First-principles data

[HSE06 ΔSCF on r2SCAN+rVV10 geometries] bare amorphous InGaZnO4, C atom (in C2H6N; bonded to 3 H and N; C-N 1.45 Å; one of 2 alike) of the adsorbed product of the step Hf(NMe2)3* → Hf(NMe2)2* + NMe2* (earlier: Hf(NMe2)4 dissociates at its bond to NMe2), coverage 0.86 per nm² (remark: not checked against measurements; one small patch, and a learned potential made the glass; the product may have lower forms): carbon 1s core-electron binding-energy shift relative to C bonded to 3 H and N in gaseous Hf(NMe2)4, averaged over 8 such atoms = 0.07 eV
[HSE06 ΔSCF on r2SCAN geometries] 4H-SiC in P6₃mc, As substituting for Si complexed with F substituting for C, 4H polytype, charge 0, on the Si site with 4 C at 1.89 to 1.90 Å and the C site with 4 Si at 1.89 Å, atom: C with 3 Si at 1.86 to 1.90 Å and 1 As at 2.00 Å, 2.0 Å from the defect (remark: such values missed their lab check): C 1s XPS chemical shift vs. the equivalent site in the defect-free crystal = 0.23 eV, C 1s XPS chemical shift vs. the mean of all carbon sites in the defect-free crystal = 0.26 eV
[RPBE ΔSCF on r2SCAN+rVV10 geometries] clean Pt(111), C atom (in C2H5; bonded to 2 H and C, and to Pt of the surface; one of 2 alike) of reacted GaEt3 (split into C2H5Ga (on Pt) and 2 × C2H5 (on Pt)), at a coverage of 0.94/nm² (remark: not checked against measurements; other products may be lower): core-level C 1s binding-energy shift (relative to C bonded to 2 H, C and Ga in gaseous GaEt3, after adding the adsorbate-free surface's work function) = -0.58 eV
[HSE06 ΔSCF on r2SCAN+rVV10 geometries] bare (0001) β-Si₃N₄, C atom (in C6H14NSi; bonded to 3 H and C; one of 2 alike) of reacted SiH3(NiPr2) (split into C6H14NSi (on N and Si), H (on Si) and 2 × H (on N)), at a coverage of 0.67/nm² (remark: not checked against measurements; the surface is metastable, as it has a lower form; other products may be lower): C 1s core-level shift with respect to C bound to 3 H and another C in gaseous SiH₃(NiPr₂) = -0.28 eV
[r2SCAN ΔSCF on r2SCAN+rVV10 geometries] clean Cu(111), C atom (bonded to 3 H and N; one of 8 alike) of intact adsorbed Zr(NMe2)4, at a coverage of 0.67/nm² (remark: not checked against measurements): core-level C 1s binding-energy shift (relative to C bonded to 3 H and N in gaseous Zr(NMe2)4, a mean over 8 such atoms, after adding the adsorbate-free surface's work function) = -0.48 eV, initial-state part of the C 1s shift (relative to C bonded to 3 H and N in gaseous Zr(NMe2)4, a mean over 8 such atoms, after adding the adsorbate-free surface's work function) = 1.49 eV, final-state (screening) part of the C 1s shift (relative to C bonded to 3 H and N in gaseous Zr(NMe2)4, a mean over 8 such atoms, after adding the adsorbate-free surface's work function) = -1.97 eV
[r2SCAN ΔSCF on r2SCAN+rVV10 geometries] am-SiO₂ with a surface OH concentration of 4.1 per nm², C atom (in a molecule with no bond to the surface; bonded to 3 F and C; one of 2 alike) of intact adsorbed hexafluoroacetylacetone (enol), at a coverage of 0.69/nm² (remark: not checked against measurements; one small patch, and a learned potential made the glass; the surface is metastable, as it has a lower form): C 1s BE shift relative to the free Hhfac molecule (C bonded to 3 F and C), 2-atom average = -0.53 eV, initial-state part of the C 1s shift (relative to C bonded to 3 F and C in gaseous Hhfac, a mean over 2 such atoms) = 0.04 eV, final-state (screening) part of the C 1s shift (relative to C bonded to 3 F and C in gaseous Hhfac, a mean over 2 such atoms) = -0.57 eV
[RPBE ΔSCF on r2SCAN+rVV10 geometries] uncovered, distorted (100) face of TaN in its cubic phase, C atom (bonded to 3 H and N; C-N 1.45 Å) of intact adsorbed Sn(NMe2)4, at a coverage of 0.65/nm² (remark: not checked against measurements; the thin slab distorts; the surface is metastable, as it has a lower form; the slab is probably too thin, so it may be 0.4 eV off; at best metastable, as a reacted form is lower; the hole is probably overscreened in this small cell; a charge-transfer final state, so the main line may lie higher): vacuum-referenced C 1s binding-energy shift (using the adsorbate-free surface work function) relative to C bonded to 3 H and N in gaseous Sn(NMe2)4 = -1.18 eV
[r2SCAN ΔSCF on r2SCAN+rVV10 geometries] hydroxylated (0001) surface of hexagonal La₂O₃ with 10.0 OH groups per nm², C atom (bonded to H and 2 C, and to La of the surface) of intact adsorbed acetylacetone (enol), at a coverage of 0.83/nm² (remark: not checked against measurements; one of several forms of this termination; the surface is metastable, as it has a lower form; at best metastable, as a reacted form is lower; a bond of the surface opens; a little less sure, as it converged slowly): C 1s core-level shift with respect to the C bound to H and 2 C atoms in gaseous Hacac = -2.80 eV, final-state (screening) part of the C 1s shift (relative to C bonded to H and 2 C in gaseous Hacac) = -1.45 eV